Computed values

Compound	Symmetry	Case	Method	Remark	Result
delta-tungsten mononitride	No. 187	substitutional Rh on the W site (Rh_{W}), 1 in every 18 substituted	DFT-LDA	-	density of states within about 0.4 eV of the Fermi level 0.445 states/eV per atom
WMoP2Sb2	Cm	Te substituting for Sb (next to 1 Mo, 1 P and 2 W), 12.5% Te	rev-vdW-DF2	-	density of states within about 0.4 eV of the Fermi level 0.316 states/eV per atom
B2 ruthenium monoaluminide	-	substitutional Nb on the Al site (Nb_{Al}), 1 in every 16 substituted	AM05	-	density of states within about 0.4 eV of the Fermi level 0.739 states/eV per atom
Co-Pd-Fe-Ni compound Co6Pd2FeNi	No. 38	-	DFT-LDA	-	density of states within about 0.4 eV of the Fermi level 1.163 states/eV per atom; spin polarisation near the Fermi level -38.30 %; largest spin moment on one atom 2.577 μB
titanium tantalum aluminum carbide Ti2Ta2AlC3	No. 156	-	WC	-	density of states within about 0.4 eV of the Fermi level 0.290 states/eV per atom
platinum silver fluoride PtAgF4	No. 69	-	r2SCAN meta-GGA	-	density of states within about 0.4 eV of the Fermi level 1.032 states/eV per atom
Ag-In-Sn compound Ag5InSn	No. 123	substitutional Ga on the Sn site (Ga_{Sn}), 1 in every 4 substituted	r2SCAN meta-GGA	doubtful	density of states within about 0.4 eV of the Fermi level 0.364 states/eV per atom
La-Au compound LaAu4	No. 139	-	HSE06 hybrid DFT	-	density of states within about 0.4 eV of the Fermi level 0.311 states/eV per atom; shear modulus (Hill average) 17.74 GPa; Young's modulus (Hill average) 50.23 GPa; elastic constant C11 137.9 GPa; elastic constant C12 94.52 GPa; elastic constant C13 74.03 GPa
calcium molybdenum oxide CaMo2O4	No. 63	-	DFT-LDA	-	density of states within about 0.4 eV of the Fermi level 0.299 states/eV per atom
Ca-Pt-Al compound Ca2PtAl3	No. 194	neutral Pt-site vacancy (V_{Pt}), 36 atoms/cell	r2SCAN meta-GGA	-	density of states within about 0.4 eV of the Fermi level 0.371 states/eV per atom
barium palladium zinc arsenide Ba2Pd4ZnAs3	No. 115	-	r2SCAN meta-GGA	-	density of states within about 0.4 eV of the Fermi level 0.476 states/eV per atom
magnesium platinum antimonide Mg2Pt9Sb	No. 123	-	AM05	-	density of states within about 0.4 eV of the Fermi level 0.617 states/eV per atom